DFT results

r²SCAN+rVV10 predicts that one B atom on free-standing 1H-MoS2 monolayer containing one O_S substitution in the upper S sublayer (remark: bonds of the sheet break open; a trap on the path costs more to leave; only between two bound sites, not for getting free) has a zero-point correction to the barrier to pass through the sheet from where it lands (from above) of 0.03 eV.
r²SCAN+rVV10 gives one Se atom on a free-standing h-BN sheet, one layer thick, with a 21.8° tilt boundary of pentagonal and heptagonal rings containing B–B bonds (the relaxed defect's two sides differ, and one is called the upper) (remark: bonds of the sheet break open; the atom probably desorbs more easily than it passes) a zero-point correction to the barrier to pass through the sheet from where it lands (from above) of 0.00 eV.